Computed values

Within r²SCAN-D4//ωB97X-D3(BJ), the gas-phase abstraction Ru(CH2CHCHCH2)(PhEt) + OH → Ru(cyclo[C(CH2CH2)CHCHCHCHCH])(CH2CHCHCH2) + H2O (PhEt: ethylbenzene) (remark: the same calculation in ωB97M-V missed its lab check on transition metals' reaction enthalpies) is found to have a ΔH_r(T = 298 K) of -76.3 kJ/mol.
A (10-13)-oriented surface of VSi2 [No. 180] (outer planes as cut: Si2/Si/V2/Si at depths of 0.0/0.3/0.6/1.0 Å) was studied in rev-vdW-DF2 (remark: not checked against measurements), where its γ_surf (at mid-range chemical potentials) equals 2.44 J m⁻², its γ_surf (Si-poor limit) equals 2.48 J m⁻² and its γ_surf (Si-rich limit) equals 2.41 J m⁻².
(1-ethyl-1,4-cyclohexadiene)(ethylbenzene)ruthenium adsorbed on a full inhibitor layer of butanethiol (bound by BuSH → C4H9S* + ½ H2; 5.7 per nm²) on bare Ru(0001) surface (1.57 nm² of surface per supercell) was studied in optB88-vdW//r²SCAN+rVV10 (remark: not checked against measurements), where its molecular adsorption energy (negative if bound) equals -0.76 eV.
Within r²SCAN+rVV10, wurtzite AlN doped with 41.7% Y on the cation sites (stress-free, Al28Y20N48 SQS supercell, one configuration) is found to have an effective coordination of Al atoms of 3.9, a mean Al bond length of 1.929 angstrom, an effective coordination of Y atoms of 4.0, a mean Y bond length of 2.234 angstrom, an effective coordination of N atoms of 3.4 and a mean N bond length of 1.995 angstrom.
Within HSE06-D3(BJ)//r²SCAN+rVV10 with a CCSD(T) cluster correction, the reaction H2(g) + Cl* → H* + HCl(g) (exchange with a surface group; the two bonds swap partners) at a surface Ge atom on Cl-covered Ge(111) (1.25 nm² cell) (remark: not checked against measurements) is found to have an energy of adsorption before reaction, with negative values for bound states of -0.04 eV, a reaction energy after desorption of the gaseous product, relative to the separated reactants of 0.47 eV, a reaction energy from separated reactants to adsorbed products, before desorption of 0.26 eV and an E_des of the gaseous product of 0.21 eV.
Within LAK on r²SCAN geometries, a Ga atom (neighbours O at 1.75, 1.77 and 1.79 Å; nearest metal Zn at 3.19 Å; 2.48 Å from the defect) at an O vacancy (charge +2; the missing O was bonded to 2 In and 1 Ga; nearest metals In at 2.4 Å, Ga at 2.5 Å, In at 2.6 Å, Ga at 3.2 Å and In at 3.4 Å) in low-density non-crystalline InGaZnO4 (mass density 5.24 g/cm³) (remark: such values missed their lab check; a learned potential made the glass) is found to have a nuclear quadrupole coupling constant C_Q of ⁷¹Ga of 61.9 MHz and an EFG asymmetry parameter η of 0.32.
Within PBEsol ΔSCF on r²SCAN+rVV10 geometries, a Cl atom (in Cl2Hf; bonded to Hf; one of 2 alike) of the adsorbed product of the step O-H* + O-HfCl3* → (O)2HfCl2* + HCl (earlier: HfCl4 binds at O-H and loses Cl as HCl) on OH-terminated amorphous SiO2 (4.1 OH nm⁻²) (coverage 0.69 × 10¹⁴ cm⁻²) (remark: its lab check passed, but had no case like this; one small patch, and a learned potential made the glass; the surface is metastable, as it has a lower form; the product may have lower forms) is found to have a Cl 2p3/2 binding energy (referenced to the vacuum level of the adsorbate-free surface, calibrated to one measured line) of 205.34 eV.
Within r²SCAN + Boltzmann transport with a constant relaxation time, Lu5In3 [No. 193] (r2SCAN lattice parameters and atomic positions) (remark: this method missed its lab check on Hall coefficients for a constant mean free path; a lower, magnetic state may exist; a component's sign depends on the scattering that is assumed) is found to have an ordinary Hall coefficient R_0 at 295 K in a weak field parallel to a (negative for electron-like carriers) of -1.58 ×10⁻¹⁰ m³/C, a R_H (ordinary, B → 0, B ∥ c, T = 295 K, negative if electron-like) of 4.25 ×10⁻¹⁰ m³/C and an ordinary ⟨R_H⟩ (295 K, B → 0, orientation average) of 0.360 ×10⁻¹⁰ m³/C.
the gas-phase dissociative electron attachment e⁻ + GaCl(OEt) → Ga(OEt) + Cl⁻ was studied in ωB97M-V//ωB97X-D3(BJ) (remark: not checked against measurements), where its thermochemical threshold E_th(0 K) equals -1.48 eV.
Within DD-PBE0 on HSE06 geometries, the V_Ga–O_As complex in ZB GaAs (charge 0, spin 1, about Cs symmetry, nucleus: O with 3 Ga at 2.00 Å, part of the defect, 4.43 Å from the atom with the most spin) is found to have an isotropic ¹⁷O HFCC of -0.07 MHz, an anisotropic part b of the ¹⁷O hyperfine interaction (A∥ = a_iso + 2b) of 0.16 MHz, a quadrupolar coupling constant χ of oxygen-17 of 7.37 MHz and a N↑ − N↓ in the atom's Voronoi cell of 0.005 electrons.
Within r²SCAN+rVV10, the reaction P=O + NH3 → P(NH2)-OH of one molecule with one P=O bond in borophosphosilicate glass (BPSG) with 3 B and 2 P atoms per 14 Si atoms (Si28B6P4O75 cell) (at one 1.45 Å bond picked as typical, with the attacked P bonded to O at 1.45, O at 1.57, O at 1.57 and O at 1.60 Å, and the double bond's O to 1 P, with the molecule beside it, before it reacts) (remark: the glass is a bond-switching model; other bonds change too) is found to have a distance from the attacked P to the double bond's O of 1.45 Å, a distance of the molecule's nitrogen atom from the attacked phosphorus atom of 3.66 angstrom, a d(N_molecule–H_transferred) of 1.02 angstrom and a distance from the double bond's O to the transferred H of 3.59 Å.
the gas-phase oxidative addition Pt(CH3)2(cod) + H2O → PtH(CH3)2(cod)(OH) (cod: 1,5-cyclooctadiene) was studied in PBE0-D3(BJ)//ωB97X-D3(BJ) (remark: the same calculation in ωB97M-V missed its lab check on transition metals' reaction enthalpies; the path may end in a higher isomer of the product), where its ΔH_r(T = 298 K) equals 107.5 kJ/mol.
gaseous MnO⁻ (quintet, anion of: manganese monoxide) was studied in ωB97M-V//ωB97X-D3(BJ), where its electronic energy of the septet state with respect to the quintet state equals 0.33 eV.
Within DD-PBE0 on HSE06 geometries, a N_i center in beta-Ga2O3 [No. 12] (defect charge +1, total spin 1, approximate point group Cs) is found to have a combined contribution of all gallium atoms to the net spin magnetisation of 0.10 electrons, a combined contribution of all nitrogen atoms to the net spin magnetisation of 1.08 electrons and a combined contribution of all oxygen atoms to the net spin magnetisation of 0.83 electrons.
Within HSE06 on r²SCAN+rVV10 geometries, antipolar orthorhombic Pbca Hf0.5Zr0.5O2 with a lanthanum cation fraction of 6.25% and a compensating oxygen-vacancy concentration of 1.56% of O sites (stress-free, Hf15Zr15La2O63 SQS supercell, one configuration) (remark: not checked against measurements) is found to have an energy above the polar orthorhombic phase (Pca2_1) of -3.3 meV per formula unit.
Zr5Sb3P [No. 193] (r2SCAN lattice parameters and atomic positions) was studied in DFT-HSE06, where its G/A (ballistic) across (0001) equals 0.423 ×10¹⁵ S/m², its G/A (ballistic) across (10-10) equals 0.329 ×10¹⁵ S/m², its G/A (ballistic) across (11-20) equals 0.331 ×10¹⁵ S/m² and its G/A (ballistic) across (10-11) equals 0.394 ×10¹⁵ S/m².
Within r²SCAN + one-dimensional multiphonon theory with HSE06 coupling, interstitial C in 4H-SiC [P63mc] (net spin 1 μB at charge +1 and 2 μB at charge 0) (remark: the spin is unsure; from an extrapolated curve; other routes probably dominate; such values missed their lab check badly, and real capture can be far faster) is found to have a σ_n (direct multiphonon, 300 K, q = +1) of 4.5e-18 cm².
wurtzite ZnO with Mg on 16.7% of the cation sites ((0001) film at +3% biaxial strain, one quasi-random Zn40Mg8O48 cell) was studied in DFT-r2SCAN (remark: not checked against measurements), where its open-circuit longitudinal sound velocity along the c axis equals 5.99 km/s.
Within LC-ωPBE-D3(BJ)/SMD//B3LYP-D4, the aqueous cleavage of the Si-O bond of Si(OH)2-O in the ring Si(OH)2O(Si(OH)2O)3 (a cluster model of SiO2) by water (helped by H3PO4) (plus 3 explicit H2O, etchant conc. 1 M, proceeding associatively) (remark: this method missed its lab check) is found to have an effective activation Gibbs energy at 25 °C (maximum rise above the lowest preceding minimum, reactants included) of 74.6 kJ/mol and a log10 k (Eyring, per bond, k in s⁻¹, 25 °C, 1 M etchant) of -0.3.
Within DFT-HSE06, the H_i–P_Si complex in zinc-blende Si0.5Ge0.5 (an ordered alloy, charge +1, spin 1/2, about C3v symmetry, nucleus: H with 1 P at 1.50 Å and 1 Ge at 1.85 Å, part of the defect, 1.85 Å from the atom with the most spin) (remark: this charge is never the stable one) is found to have a N↑ − N↓ in the atom's Voronoi cell of 0.139 electrons, a s-projected spin magnetization within the atom's PAW sphere of -0.012 electrons and a spin-up minus spin-down p occupation in the atom's PAW sphere of 0.011 electrons.
Within transition-state theory on r²SCAN+rVV10, the reaction Si-H + H2 → Si-H + H2 of one molecule with one Si-H bond in hydrogenated amorphous silicon, with 10% H (modelled as H12Si108) (at one 1.5 Å bond picked for a low transition state, with the attacked Si bonded to 1 H and 3 Si, and the leaving H to 1 Si) (remark: not checked against measurements; a learned potential made the glass; other bonds change too; some cells of the glass have a lower form; may be several orders of magnitude too high; the highest of 2 saddles; a higher saddle may lie on the way; no tunnelling or back reaction) is found to have a log₁₀ of the pseudo-first-order rate constant per bond in s⁻¹, in equilibrium with gas at 1 bar and 25 °C of -26.5.
Within rev-vdW-DF2, CH3CHCH2* on W(110) (remark: this method missed its lab check) is found to have a binding energy to the surface (negative if bound) of -1.83 eV and a formation energy relative to CH4(g) and H2(g) of 1.00 eV.
the gas-phase reaction [AlMeCl2]2 → 2 AlMeCl2 was studied in ωB97M(2)//PBE0-D3(BJ), where its Δ_dissH(298 K) equals 125.4 kJ/mol.
Within CCSD(T)//ωB97X-D3(BJ), the gas-phase dissociative electron attachment e⁻ + SiF3(NEtMe) → SiF2(NEtMe) + F⁻ (remark: not checked against measurements) is found to have a thermochemical threshold E_th(0 K) of 3.71 eV.